{"formula": "zincblende GaAs", "sg": "F-43m, #216", "case": "vacancy-zinc pair (VAs–ZnGa), charge 0, atom: As with 1 Zn at 2.38 Å and 3 Ga at 2.43 to 2.45 Å, 2.4 Å from the defect", "xc": "PBEsol ΔSCF on r2SCAN geometries", "remark": "such values missed their lab check; one k-point can split like atoms by about 0.3 eV", "change in arsenic 3d binding energy from its perfect-crystal value [eV]": -0.21}
{"formula": "Al2O3/In0.5Ga0.5As(001) stack (As-terminated substrate)", "case": "As atom (bonded to 1 Ga at 2.48 Å, 1 As at 2.48 Å and 1 In at 2.63 Å; 1.4 Å from the defect's centre; 1.0 Å into the In0.5Ga0.5As from the interface) at an As dangling bond (backed by one As, one Ga and one In) with added F (charge -2; at the interface) in a stack", "xc": "PBEsol ΔSCF on HSE06 geometries", "remark": "atoms' shifts narrowly missed their lab check; one small model of the interface; the alloy is an ordered stand-in; the passivant doesn't stay bonded at the defect; the defect has rebonded away from its first site", "As 3d core-level shift relative to the same atom in the defect-free structure [eV]": -1.23, "As 3d chemical shift due to initial-state effects, relative to the same atom in the defect-free system [eV]": -1.01, "ΔEB^final(As 3d), screening term only, vs. the same atom without the defect [eV]": -0.22}